Simulation summary

CaNi2SiAs (space group I4mm)
functional: HSE06 hybrid DFT
ΔHf: -0.70 eV atom⁻¹